Calculated properties

With DFT-PBEsol, we obtain for Cd4SSe3 (Pmn2_1) (pressure: 6 GPa) a lowest optical phonon frequency at Γ (imaginary shown as negative) of 16.41 cm-1.
Calculations on Sn3Ge2Si (P3m1) with PET-OMat-S (machine-learned potential) yield a lowest optical phonon frequency at Γ (imaginary shown as negative) of 37.84 cm-1, a κ_l,avg (300 K) of 25.41 W m-1 K-1, a κ_ph(300 K) perpendicular to the c axis of 26.43 W m-1 K-1, a κ_ph ∥ c at 300 K of 23.38 W m-1 K-1 and an average κ_L at 300 K (isotopically pure) of 27.86 W m-1 K-1.
Calculations on MgCd3S3Se (P3m1) (pressure: 1 GPa) with DFT (LDA) yield a lowest optical phonon frequency at Γ (imaginary shown as negative) of 30.42 cm-1.
Calculations on MgY2HfO6 (R-3) with DFT-PBEsol yield a lowest optical phonon frequency at Γ (imaginary shown as negative) of 124.0 cm-1, a relative permittivity ε_r (electronic contribution, averaged over directions) of 4.234, a polarization-averaged long-wavelength refractive index of 2.058 and a linear birefringence (e-ray index minus o-ray index) of -0.225.
Calculations on PtAgCu3 (R3m) with DFT (r2SCAN) yield a lowest optical phonon frequency at Γ (imaginary shown as negative) of 47.20 cm-1.
Calculations on Cu5SnSb (P4/mmm) with hybrid DFT (HSE06) (remark: doubtful: it relaxed to a cell whose proportions differ from the given one's by over 8%) yield a lowest optical phonon frequency at Γ (imaginary shown as negative) of 61.71 cm-1.
Calculations on Y2CuAg (Amm2) with hybrid DFT (HSE06) yield a lowest optical phonon frequency at Γ (imaginary shown as negative) of 94.43 cm-1.
Calculations on PtZn2Si (P63/mmc) with hybrid DFT (HSE06) yield a lowest optical phonon frequency at Γ (imaginary shown as negative) of 55.08 cm-1.
With DFT (LDA), we obtain for CuHg2GaTe4 (I-42m) a lowest optical phonon frequency at Γ (imaginary shown as negative) of 34.58 cm-1.
Calculations on Sc2PbZrO6 (R3) with SevenNet-0 (machine-learned potential) yield a lowest optical phonon frequency at Γ (imaginary shown as negative) of 79.85 cm-1.
With DFT-PBEsol, we obtain for NaAgF2 (P2_1/m) a lowest optical phonon frequency at Γ (imaginary shown as negative) of 56.32 cm-1.
With DFT (LDA), we obtain for ScZnNiIn (F-43m) a lowest optical phonon frequency at Γ (imaginary shown as negative) of 115.6 cm-1.
Calculations on CdZnSSe (P-4m2) with N12 yield a lowest optical phonon frequency at Γ (imaginary shown as negative) of 26.99 cm-1.
With DFT (r2SCAN), we obtain for Pt2Mo-type VNi2 (Immm) (+3% [001] uniaxial strain, lateral dimensions fixed) a lowest optical phonon frequency at Γ (imaginary shown as negative) of 184.9 cm-1.
Calculations on Al2Ge4O11 (P-1) with rVV10 yield a lowest optical phonon frequency at Γ (imaginary shown as negative) of 63.03 cm-1.
Calculations on H2InBr5 (P1) with rVV10 yield a lowest optical phonon frequency at Γ (imaginary shown as negative) of 36.83 cm-1.
Calculations on TaVTi4Ga2 (I4/mmm) with DFT (r2SCAN) yield a lowest optical phonon frequency at Γ (imaginary shown as negative) of 95.86 cm-1.
With DFT-PBEsol, we obtain for CsRbPb2Cl6 (Pmn21) a lowest optical phonon frequency at Γ (imaginary shown as negative) of 21.14 cm-1, a relative permittivity ε_r (electronic contribution, averaged over directions) of 3.543 and a polarization-averaged long-wavelength refractive index of 1.882.
Calculations on Zr2Fe (Cmcm) with MACE-MPA-0 (machine-learned potential) yield a lowest optical phonon frequency at Γ (imaginary shown as negative) of 65.68 cm-1.
Calculations on Ag2TeF6 (R-3) with r2SCAN+D3(BJ) yield a lowest optical phonon frequency at Γ (imaginary shown as negative) of -184.4 cm-1.
Calculations on TaAu (P4/nmm) with PET-OMAD-S (machine-learned potential) yield a lowest optical phonon frequency at Γ (imaginary shown as negative) of 55.10 cm-1.
Calculations on Hf2TiCoV4Ge4 (Amm2) (pressure: 15 GPa) with DFT (r2SCAN) yield a lowest optical phonon frequency at Γ (imaginary shown as negative) of -41.18 cm-1.
With DFT-PBEsol, we obtain for Cd2Zn3Te5 (I-4m2) ([100], [001] shear strain component = +2.4%) a lowest optical phonon frequency at Γ (imaginary shown as negative) of 31.96 cm-1.
With r2SCAN+D3(BJ), we obtain for SrS3 (Aea2) a lowest optical phonon frequency at Γ (imaginary shown as negative) of 40.18 cm-1.